Simulation summary

PBEsol on r2SCAN geometries predicts that interstitial Ge diffusion in moly disilicide (MoSi2) (I4/mmm, tetragonal) (remark: not checked against measurements; may not be converged with the cell's size; a lower, disordered structure isn't counted) has a transition-state solution energy of Ge, highest saddle, vs. elemental bulk Ge of 6.66 eV.